HSE06+D3 gives CO2 in P4_2/mnm (initialized in the P41212 phase) an energy relative to the P42/mnm phase of -0.17 meV/atom. r²SCAN+D3(BJ) predicts that CSe2 in Pa-3 has an energy relative to the P42/mnm phase of -15.37 meV/atom. Tersoff (force field) predicts that wurtzite BeO has an energy relative to the P42/mnm phase of -162.8 meV/atom. PET-MAD-S 1.6 (machine-learned potential) gives alpha-KrF2 (remark: doubtful: it includes the strain energy of another functional's geometry) an energy relative to the P42/mnm phase of 6.70 meV/atom. PET-OMat-S+D3(BJ) (machine-learned potential) gives wurtzite HgTe an energy relative to the P42/mnm phase of -48.62 meV/atom.